| compound | symmetry | system | method | calculated energy separation between the highest filled and lowest empty states [eV] |
|---|---|---|---|---|
| MoSSe | P3m1 | neutral Se vacancy (site 2 of 4), 36-atom cell | LDA | 0.145 |
| trigonal MoWSe$_2$Te$_2$ | P3m1, trigonal | - | PBE | 0.125 |